Calculated properties

According to GGA-PBEsol, fluorite calcium difluoride has a B0 of 88 GPa. In experiments on it, the bulk modulus is 84.5 GPa (fluorite, 298 K, adiabatic, from single-crystal elastic constants, pulse ultrasonic).
At the GGA-PBEsol level, CuRhHfSi₂ (I4̄m2) shows a B0 of 186 GPa.